Calculated properties

| Formula | Symmetry | Case | Method | Remark | Result |
|---|---|---|---|---|---|
| BaTiO3 | Amm2 | +0.5% biaxial strain in the (001) plane | PET-OMAD-S (machine-learned potential) | - | strain-induced change in total energy 0.651 meV/atom; average in-plane stress (tensile positive) 1.616 GPa |
| La2Zr2O7 | Fd-3m | +4.5% uniaxial strain along [001], other dimensions held | DFT (r2SCAN) | - | strain-induced change in total energy 23.69 meV/atom; uniaxial stress σ (positive in tension) 11.86 GPa |
| HfSiO4 | Cmmm | +2.4% biaxial strain in the (001) plane | AM05 | - | strain-induced change in total energy 15.41 meV/atom; average in-plane stress (tensile positive) 10.09 GPa |
| intermetallic Fe$_5$Ni | C2/m | -1.2% [010] uniaxial strain | MEAM (force field) | - | strain-induced change in total energy 0.485 meV/atom; uniaxial stress σ (positive in tension) -1.123 GPa |
| MoFeB$_2$ (molybdenum iron boride) | Pmc2$_1$ | ε$_{biax}$ = -2% in the (100) plane | SevenNet-l3i5 (machine-learned potential) | - | strain-induced change in total energy 10.11 meV/atom; average in-plane stress (tensile positive) -8.694 GPa |
| BaPb$_2$Sn$_3$O$_9$ (barium lead tin oxide) | P4/mmm | +1.5% [110] uniaxial strain | SevenNet-l3i5 (machine-learned potential) | - | strain-induced change in total energy 2.018 meV/atom; uniaxial stress σ (positive in tension) 3.012 GPa |
| SrAg$_4$PbO$_4$ (strontium silver lead oxide) | C2 | ε$_{biax}$ = -3% in the (010) plane | DFT (PBE) | - | strain-induced change in total energy 7.473 meV/atom; average in-plane stress (tensile positive) -2.061 GPa |
| B1 LiH | - | uniaxial [110] strain of +3%, laterally clamped | MACE-MPA-0 (machine-learned potential) | - | strain-induced change in total energy 2.091 meV/atom; uniaxial stress σ (positive in tension) 2.687 GPa |
| intermetallic TiNb$_3$Ru$_8$Al$_4$ | R$\bar{3}$m | ε$_{biax}$ = +2.4% in the (0001) plane | PET-OMat-S (machine-learned potential) | - | strain-induced change in total energy 19.12 meV/atom; average in-plane stress (tensile positive) 8.468 GPa |
| HfZrSi2O8 | I-4m2 | -1.5% biaxial strain in the (001) plane | optB88-vdW | - | strain-induced change in total energy 6.250 meV/atom; average in-plane stress (tensile positive) -6.287 GPa |
| Li4AsH | I41/a | -2.25% uniaxial strain along [001] | r2SCAN+D3(BJ)-ATM | - | strain-induced change in total energy 1.579 meV/atom; uniaxial stress σ (positive in tension) -1.514 GPa |
| TaNbN$_2$ (tantalum niobium nitride) | Ama2 | ε$_{biax}$ = -1.6% in the (100) plane | MACE-MPA-0 (machine-learned potential) | - | strain-induced change in total energy 14.22 meV/atom; average in-plane stress (tensile positive) -13.32 GPa |
| Hf2Au3Ga3 | Amm2 | -2.4% uniaxial strain along [001] | MACE-MPA-0 (machine-learned potential) | - | strain-induced change in total energy 1.554 meV/atom; uniaxial stress σ (positive in tension) -1.334 GPa |
| intermetallic Cu$_3$Al$_5$ | Pm | ε$_{biax}$ = -1.2% in the (001) plane | EAM (force field) | - | strain-induced change in total energy 4.442 meV/atom; average in-plane stress (tensile positive) -4.486 GPa |
| Zn$_2$SSe | P3m1 | +2.4% biaxial strain parallel to (0001), zero out-of-plane strain | Stillinger-Weber (force field) | - | strain-induced change in total energy 13.42 meV/atom; average in-plane stress (tensile positive) 4.029 GPa |
| TiSnSSe$_3$ | - | freestanding sheet, uniaxial ε = -2% along the shortest lattice translation | PET-OMAD-S (machine-learned potential) | - | strain-induced change in total energy 2.734 meV/atom; 2D uniaxial stress σ (positive in tension) -1.161 N/m |
| NaY$_2$CuS$_4$ (sodium yttrium copper sulfide) | Cmcm | +0.75% [001] uniaxial strain | DFT (PBEsol) | - | strain-induced change in total energy 0.310 meV/atom; uniaxial stress σ (positive in tension) 0.634 GPa |
| SnGe$_2$Si$_5$ | P3m1 | ε$_{biax}$ = +1.6% in the (0001) plane | PET-OMat-S (machine-learned potential) | - | strain-induced change in total energy 5.576 meV/atom; average in-plane stress (tensile positive) 2.338 GPa |
| FePtPdNi | Pmmm | -3.6% biaxial strain in the (001) plane | EAM (force field) | - | strain-induced change in total energy 20.99 meV/atom; average in-plane stress (tensile positive) -7.795 GPa |
| HfZrO$_4$ (hafnium zirconium oxide) | Pmmn | +1% [010] uniaxial strain | BLYP | - | strain-induced change in total energy 0.620 meV/atom; uniaxial stress σ (positive in tension) 1.840 GPa |
| FeCoSi$_4$ (iron cobalt silicide) | R$\bar{3}$m | ε$_{biax}$ = -2.4% in the (0001) plane | DFT (PBE) | doubtful | strain-induced change in total energy 10.92 meV/atom |
| WTe$_2$ (tungsten telluride) | - | freestanding sheet, +2% in-plane biaxial strain | Stillinger-Weber (force field) | - | strain-induced change in total energy 9.167 meV/atom; mean in-plane 2D stress (positive = tensile) 1.915 N/m |
| H | Cmmm | strained +1.5% in shear between [010] and [100] | DFT (LDA) | doubtful: this method may have relaxed the cell to another structure than the given one | strain-induced change in total energy 2.816 meV/atom; τ 0.739 GPa |
| wurtzite ZnTe | P63mc | +3% biaxial strain in the (0001) plane | DFT (LDA) | doubtful: it includes the strain energy of another functional's geometry | strain-induced change in total energy 29.68 meV/atom |